Computed values

| compound | space group | system | functional | remark | calculated band gap energy Eg of the photodiode material [eV] |
|---|---|---|---|---|---|
| BaZn2As2 | #62 | wavelength: 850, thickness: 1500, diameter: 30, bias: 3, gap: HSE06, bands: hse06 | HSE06, with r2SCAN's spin-orbit correction | - | 0.63 |
| spinel CdAl2O4 | - | wavelength: 213, thickness: 1000, diameter: 30, bias: 2, gap: HSE06, bands: semilocal, hole mobility: 2 | HSE06, with r2SCAN's spin-orbit correction | with an input set by hand | 4.49 |